SnLa2PbO6 [R3] by r2SCAN meta-GGA (remark: doubtful) -> hole effective mass (harmonic mean over directions) 3.028 m₀
Mg2SeI2 [R-3m], isolated sheet, 1-layer-thick film by r²SCAN+rVV10 -> hole effective mass (harmonic mean over directions) 0.470 m₀
RbLiH2Br3Cl [P1] by DFT (PBEsol) (remark: doubtful) -> hole effective mass (harmonic mean over directions) 1.284 m₀
MgAgInSe3 [Cm] by TASK (remark: doubtful) -> hole effective mass (harmonic mean over directions) 0.930 m₀
MnZnGa4O8 [F-43m] by DFT (PBEsol) (remark: doubtful) -> hole effective mass (harmonic mean over directions) 3.552 m₀
Mg3Te2Se [Immm] by HSE06 hybrid DFT -> hole effective mass (harmonic mean over directions) 0.468 m₀, polycrystalline shear modulus in the Voigt-Reuss-Hill approximation 36.13 GPa, Hill-averaged Young's modulus 88.76 GPa, enthalpy of mixing ΔH_mix from the Fm-3m end members MgSe and MgTe 23.35 meV atom⁻¹, Poisson's ratio (Voigt–Reuss–Hill average) 0.228, polycrystalline P-wave velocity 4.693 km/s
CaPb3Ge2O8 [C2] by r2SCAN meta-GGA (remark: doubtful) -> hole effective mass (harmonic mean over directions) 1.883 m₀
Al2SiO5 [Cmcm] by r2SCAN meta-GGA -> hole effective mass (harmonic mean over directions) 2.045 m₀